According to DFT-PBEsol, rhombohedral HgCd4STe4 in #160 has a computed band gap of 0.00 eV.